- eulytine-type Bi4Ge3O12, Ge-site Pd (PdGe), site fraction 1/6: SevenNet-l3i5 (machine-learned potential) substitutional energy 5.8 eV
- Ru2RhNi2Al5 (P4mm, #99), neutral vacancy on the Ru sublattice (VRu) (8-fold site), vs. pure elements, 40 atoms/cell: DFT (PBEsol) E_f 1.4 eV